Calculated properties

compound	case	method	remark	segregation energy from the sixth atomic layer to the top atomic layer (negative if favourable) [eV]	segregation energy from the sixth atomic layer to the second atomic layer (negative if favourable) [eV]	segregation energy from the sixth atomic layer to the third atomic layer (negative if favourable) [eV]	segregation energy from the sixth atomic layer to the fourth atomic layer (negative if favourable) [eV]
clean (110) face of AlSb	neutral N atom on Sb's site, 1.61 nm² cell	HSE06-D3(BJ)//r2SCAN+rVV10	r2SCAN+rVV10 missed its lab check	-1.07	-0.69	0.00	-0.10
clean InN(10-10)	neutral Sn atom on In's site, 1.61 nm² cell	r2SCAN+rVV10	this method missed its lab check	-0.01	-0.45	0.11	-0.11
clean (110) face of AlAs	neutral Se atom on As's site, 1.36 nm² cell	HSE06-D3(BJ)//r2SCAN+rVV10	r2SCAN+rVV10 missed its lab check; its electronic state is in doubt; may include the trapping of the dopant's carrier	-0.86	-0.05	-0.33	-0.24
clean (110) face of AlAs	neutral In atom on Al's site, 1.36 nm² cell	HSE06-D3(BJ)//r2SCAN+rVV10	r2SCAN+rVV10 missed its lab check	-0.35	-0.02	-0.03	0.00
clean GaAs(110)	neutral Bi atom on As's site, 1.35 nm² cell	rev-vdW-DF2//r2SCAN+rVV10	r2SCAN+rVV10 missed its lab check	-0.83	-0.16	-0.13	-0.03
clean (110) face of GaP	neutral S atom on P's site, 1.25 nm² cell	rev-vdW-DF2//r2SCAN+rVV10	r2SCAN+rVV10 missed its lab check; may include the trapping of the dopant's carrier	-0.87	-0.35	-0.28	-0.23
clean (110) face of InP	neutral Ge atom on In's site, 1.47 nm² cell	r2SCAN+rVV10	this method missed its lab check; may include the trapping of the dopant's carrier	-0.72	-0.28	-0.13	-0.01
clean (110) face of AlSb	neutral Ge atom on Al's site, 1.61 nm² cell	HSE06-D3(BJ)//r2SCAN+rVV10	r2SCAN+rVV10 missed its lab check	-0.75	-0.13	-0.19	-0.01